Calculated properties

Ti2TaN3 in P-3m1; r2SCAN meta-GGA; bulk modulus B0 310 GPa
magnesium indium selenide in #82; HSE06 with spin-orbit coupling where it matters, at 300 K; valence-band DOS effective mass md* from HSE06 1.61 m0
Li2Zr9C6O6 in #12; r2SCAN meta-GGA; bulk modulus B0 129 GPa
BaAgC4 in P6/mmm; r2SCAN+rVV10; cell volume per atom 17 Å^3/atom
CsMgBi in #194; r2SCAN+rVV10; shear modulus G 14 GPa; E 33 GPa
AgInTeS in #24; HSEsol; E_form -0.4 eV/atom
Tl4TiO4 in I-4; r2SCAN+rVV10; bulk modulus B0 31 GPa
Rb4NaLi3O4 in #8; r2SCAN+rVV10; total magnetic moment per atom 0.0 μB per atom
wurtzite-derived BeCN2; r2SCAN meta-GGA; cell volume per atom 6 Å^3/atom
Sc3Zn2AlN in #227; DFT (PBEsol); bulk modulus B0 114 GPa
CaY14HfON15 in #44; r2SCAN+rVV10; specific surface energy of the easiest face in its most favourable termination 1.89 J/m²
Rb3Ho2I9 in #176, (10-10)-oriented surface; DD-RSH-CAM, as a correction to r2SCAN+rVV10 (remark: 4f levels left out); ionisation energy (DD-RSH-CAM) 7.07 eV; EA (DD-RSH-CAM) 1.38 eV